K$_2$CaSnO$_4$ (space group No. 10) was studied in PBEsol, where its mean electronic dielectric constant ε$_∞$ equals 3.654 and its isotropically averaged refractive index n(λ → ∞) equals 1.911.

Within MACE-MPA-0 (machine-learned potential), Cr$_3$Cu$_2$ (space group No. 139) (at 4 GPa) (remark: doubtful: it relaxed to a cell whose proportions differ from the given one's by over 8%) is found to have an average volume per atom of 12.1 A^3/atom.

Cd$_3$ZnSe$_4$ (space group No. 115) was studied in r²SCAN, where its ρ equals 5.480 g/cc, its nearest-neighbor distance averaged over all atoms equals 2.587 Å, its lattice parameter a equals 4.237 Å, its lattice constant c equals 12.13 Å and its mean bond length between the Se site and its 4 nearest neighbours equals 2.607 Å.

Within PET-OMAD-S (machine-learned potential), La$_3$InCu$_4$O$_8$ (space group No. 166) is found to have a Hill-averaged shear modulus G$_H$ of 27.09 GPa, an isotropic Young's modulus in the Voigt–Reuss–Hill (VRH) scheme of 76.43 GPa, a single-crystal elastic constant C11 of 167.2 GPa, a single-crystal elastic constant C12 of 128.7 GPa, a single-crystal elastic constant C13 of 113.9 GPa and a single-crystal elastic constant C33 of 247.8 GPa.

Within r2SCAN+D4, AgCuF$_6$ (space group No. 149) is found to have a largest on-site spin moment of 1.060 μB.

Within HSE06+D3(BJ), SrH$_2$Se$_2$ (space group No. 12) is found to have a calculated band gap of 3.79 eV.

Sr$_2$AlTaO$_6$ (space group No. 148) (in the Ca$_2$AlTaO$_6$ lattice) was studied in DD-r2SCANH, where its calculated direct gap E$_g$,dir equals 6.489 eV.

Within HSE06, ZnGa$_4$P$_4$S (space group No. 160) (under biaxial strain of +1% in the (11-20) plane) is found to have a calculated band gap of 2.22 eV.